Simulation summary

alpha-quartz SiO2 (space group P3221), Mg on Si's site next to interstitial Li, net spin 1 μB at charge +2 and 2 μB at charge +1, in a metastable form at charge +1 by DD-r2SCAN (remark: it has rearranged away from the named sites; the same atoms are lower as another defect; a lower electronic state was found; one vibration describes it poorly; such values missed their lab check) => Huang–Rhys S of the final charge state +2 after a vertical transition at the geometry of charge state +1 21, effective harmonic phonon energy of the q = +2 potential energy curve in the +2/+1 configuration coordinate diagram 68 meV, Huang–Rhys S of the final charge state +1 after a vertical transition at the geometry of charge state +2 340, effective harmonic phonon energy of the q = +1 potential energy curve in the +2/+1 configuration coordinate diagram 16 meV, spectral width of the emission at T = 0 K (e⁻ capture, initial q = +2) 1.11 eV
HfO2(-111) (monoclinic, hydroxylated, 2.3 terminal OH nm⁻² + 2.3 bridging OH nm⁻²), surface O atom (bonded to 3 Hf, and to Hf of the adsorbate; 1.0 Å below the adsorbate-free surface's top heavy atom) beside the adsorbed product of the step O-H* + O-Hf(OtBu)3* → (O)2Hf(OtBu)2* + tBuOH (earlier: Hf(OtBu)4 binds at O-H and loses OtBu as tBuOH), adsorption density 0.76 nm⁻² by r2SCAN ΔSCF on r2SCAN+rVV10 geometries (remark: its lab check passed, but had no case like this; the product may have lower forms) => binding energy Eb of the oxygen 1s level with respect to the vacuum level of the surface without adsorbates (calibrated to one measured line) 535.35 eV, O 1s relative binding energy (substrate line set to zero) 0.14 eV, initial-state contribution to the substrate-referenced oxygen 1s binding-energy shift 0.17 eV, final-state relaxation term in BE(O 1s) − BE(substrate O 1s) -0.03 eV